DFT results

| Formula | Space group | System | Method | Remark | Result |
|---|---|---|---|---|---|
| rhombohedral Bi2Te3 | R-3m | interstitial Ru, in the growth that favours it most, with chemical potentials relative to the elements of -0.34 eV for Ru | r²SCAN+rVV10 with HSE06 band edges | a lower state may be missing; not checked against measurements | E_form at the VBM (q = +3) 1.12 eV; E_form at the VBM (q = +2) 1.13 eV; E_form at the VBM (q = +1) 1.67 eV; E_form at the VBM (q = 0) 2.37 eV; E_form at the VBM (q = -1) 3.21 eV; E_form at the VBM (q = -2) 3.85 eV |
| YAG (Al5Y3O12) | Ia-3d | arsenic substituting for oxygen (As_O), dopant-favourable growth limit, (Δμ_As, Δμ_O) = (0, -4.3) eV with respect to the elements | r²SCAN with HSE06 band edges | an unsure finite-size correction; not checked against measurements | E_form at the VBM (q = +7) -8.04 eV |